MgSc2Zn [P4/mmm], (110) surface, 9.4 Å film by DFT-PBEsol -> WF 3.58 eV
Sc6PtSe2 [P-62m], (10-10) surface, 6.5 Å film by DFT-PBEsol -> WF 3.23 eV
VRh4Pt4 [I4/mmm], (110) surface, 11.5 Å film by DFT-PBEsol -> WF 5.28 eV
TaCoNi₂ [I4̄m2], (100) slab, 7.2-Å-thick slab by DFT-PBEsol -> WF 4.60 eV
NbSe₅ [Cmcm], two-dimensional structure, 3L by r2SCAN+D3(BJ) (remark: doubtful) -> WF 4.37 eV
Y₃Cu₄Zn₂ [C2/m], (110) slab, 11.6-Å-thick slab by BEEF-vdW -> WF 3.70 eV
NbMo₂SSe₅ [Cm], two-dimensional structure, thickness 1 layer by HSE06+D3(BJ) (remark: doubtful) -> WF 5.67 eV
Zr₆PdIn [I4/mmm], (100) slab, 8.8-Å-thick slab by DFT-HSE06 -> WF 3.77 eV
Sr₂Ca₆Ir [Fm3̄m], (111) slab, 13.0-Å-thick slab by DFT-PBEsol -> WF 2.75 eV
YScAgCu, thin film exposing the (110) face, roughly 10 Å in thickness, outermost Y sites occupied by La by DFT (LDA) -> WF 3.15 eV
FePd₅Cu₆ [Immm], (001) slab, 11.5-Å-thick slab by DFT-r2SCAN -> WF 4.85 eV
Hf2CrB6 [P6/mmm], (10-10) surface, 18.4 Å film by DFT-r2SCAN (remark: doubtful) -> WF 4.40 eV